Calculated properties

VMnIrNi in Pmmm, -2% uniaxial strain along [100] by r²SCAN (remark: doubtful; without LO-TO splitting) => highest Γ-point phonon frequency 282 1/cm
TiNaKF6 in P312, No. 149 by GGA-PBEsol (remark: without LO-TO splitting) => highest Γ-point phonon frequency 583 1/cm
SnLi2O3 in Cmmm, No. 65 by HSE (remark: without LO-TO splitting) => highest Γ-point phonon frequency 640 1/cm
Ni7Ge in Fm-3m, No. 225, +2.4% biaxial strain in the (001) plane by GGA-PBEsol (remark: without LO-TO splitting) => highest Γ-point phonon frequency 305 1/cm
SnHf2N in R-3m, No. 166 by HSE (remark: without LO-TO splitting) => highest Γ-point phonon frequency 546 1/cm
Na2BaSiTe4 in I-42m by r²SCAN (remark: without LO-TO splitting) => highest Γ-point phonon frequency 347 1/cm
ordered In0.2Ga0.8P0.6As0.4 in R3m, No. 160, +1.5% uniaxial strain along [11-20] by r²SCAN (remark: without LO-TO splitting) => highest Γ-point phonon frequency 379 1/cm
MgCaRb2As2 in P-4m2, No. 115 by r²SCAN (remark: without LO-TO splitting) => highest Γ-point phonon frequency 252 1/cm
LuHAt2 in P6_3/mmc, No. 194 by rVV10 (remark: without LO-TO splitting) => highest Γ-point phonon frequency 843 1/cm
HfScN2 in P6_3/mmc, No. 194 by HISS (remark: without LO-TO splitting) => highest Γ-point phonon frequency 647 1/cm
RhPt3 in P4/mmm by PET-OMAD-S (machine-learned potential) (remark: without LO-TO splitting) => highest Γ-point phonon frequency 217 1/cm
rutile-type IrO2 by r²SCAN (remark: without LO-TO splitting) => highest Γ-point phonon frequency 755 1/cm [lab value: highest zone-centre phonon = 752 cm⁻¹ (rutile, A1g, highest of Raman-active modes only, Raman scattering)]
PdRh3Ca2 in R-3m, No. 166 by r²SCAN (remark: without LO-TO splitting) => highest Γ-point phonon frequency 260 1/cm
fluorite-type NiSi2, +3.6% biaxial strain in the (111) plane, other dimensions held by HSE (remark: without LO-TO splitting) => highest Γ-point phonon frequency 310 1/cm
In2ScYN4 in Cmmm, No. 65 by MACE-MPA-0 (machine-learned potential) (remark: without LO-TO splitting) => highest Γ-point phonon frequency 545 1/cm
Sn2RuMgO6 in C2/m, No. 12 by r²SCAN (remark: doubtful: it relaxed to a cell whose proportions differ from the given one's by over 8%; without LO-TO splitting) => highest Γ-point phonon frequency 664 1/cm
AlSCl in P21/m by PET-OMat-S+D3(BJ) (machine-learned potential) (remark: without LO-TO splitting) => highest Γ-point phonon frequency 586 1/cm
CdNaCsO2 in C2/m, No. 12 by GGA-PBEsol (remark: without LO-TO splitting) => highest Γ-point phonon frequency 452 1/cm
AlSrN in P4/nmm, No. 129 by MACE-MPA-0 (machine-learned potential) (remark: without LO-TO splitting) => highest Γ-point phonon frequency 706 1/cm
PdGe in P213, at 15 GPa by HSE12s (remark: without LO-TO splitting) => highest Γ-point phonon frequency 223 1/cm
In7P2As2Sb3 in R3m, No. 160, +1.2% uniaxial strain along [0001] by PET-OMat-S (machine-learned potential) (remark: without LO-TO splitting) => highest Γ-point phonon frequency 280 1/cm
half-Heusler BiRhHf by DFT-LDA (remark: without LO-TO splitting) => highest Γ-point phonon frequency 194 1/cm
FeSi-type RuGe, +0.5% uniaxial strain along [110] by GGA-PBEsol (remark: without LO-TO splitting) => highest Γ-point phonon frequency 301 1/cm
ordered PbSe0.75Te0.25 in Pmmm, No. 47 by r²SCAN (remark: without LO-TO splitting) => highest Γ-point phonon frequency 131 1/cm
ordered In0.375Ga0.625P0.25As0.75 in R3m, No. 160, at 1 GPa by MACE-MPA-0 (machine-learned potential) (remark: without LO-TO splitting) => highest Γ-point phonon frequency 348 1/cm
ZnPt4Ge2 in P4/mmm, No. 123 by PET-OMat-S (machine-learned potential) (remark: without LO-TO splitting) => highest Γ-point phonon frequency 232 1/cm
Fe4Al3 in I4/mmm, +4.5% uniaxial strain along [001] by r²SCAN (remark: without LO-TO splitting) => highest Γ-point phonon frequency 337 1/cm
BaHOBr in P6_3mc, No. 186 by SevenNet-l3i5 (machine-learned potential) (remark: without LO-TO splitting) => highest Γ-point phonon frequency 3679 1/cm
L12 Co3Ti, +2.4% biaxial strain in the (110) plane, other dimensions held by PET-OMat-S (machine-learned potential) (remark: without LO-TO splitting) => highest Γ-point phonon frequency 259 1/cm
Y2PdZnAl4 in Amm2 by GGA-PBEsol (remark: without LO-TO splitting) => highest Γ-point phonon frequency 359 1/cm
Au4LaCa in Imm2, No. 44 by r²SCAN (remark: without LO-TO splitting) => highest Γ-point phonon frequency 180 1/cm
SnCdCu2S2Te2 in Fmm2, No. 42 by r²SCAN (remark: without LO-TO splitting) => highest Γ-point phonon frequency 293 1/cm